| Compound | Case | Functional | Remark | Result |
|---|---|---|---|---|
| an O vacancy near the interface of amorphous SiO2 on monolayer MoS2 | 5.5 Å into the amorphous SiO2 from interface 2, at a site bonded to 2 Si | HISS | one site in one model; a metastable level in HSE06; not converged with the cell's size; the same calculation in HSE06 missed its lab check | (+2/+1) charge transition level above the VBM of monolayer MoS2 0.11 eV |
| S on O's site near the interface of amorphous HfO2 on monolayer MoS2 | 1.2 Å into the amorphous HfO2 from interface 1, at a site bonded to 3 Hf | HSE06+D3(BJ) | one site in one model; a metastable level; includes a wider rearrangement of the stack; this method missed its lab check | (+2/+1) charge transition level above the VBM of monolayer MoS2 1.57 eV; depth of the (+2/+1) trap level below the conduction band edge of monolayer MoS2 0.55 eV; (+2/+1) charge transition level above the VBM of amorphous HfO2 2.40 eV; CTL (+2/+1) depth below the a-HfO2 CBM 3.16 eV; (+2/0) charge transition level above the VBM of monolayer MoS2 1.12 eV; (+1/0) charge transition level above the VBM of monolayer MoS2 0.67 eV |
| Mo_Al near the a-Al2O3/monolayer MoS2 interface | within a-Al2O3, 5.0 Å beyond interface 1, first shell of 4 O | HISS | one site in one model; one charge is only metastable; the glass itself may hold the carrier; includes a wider rearrangement of the stack; not converged with the cell's size; the same calculation in HSE06 missed its lab check | (+3/+2) charge transition level above the VBM of monolayer MoS2 -0.31 eV |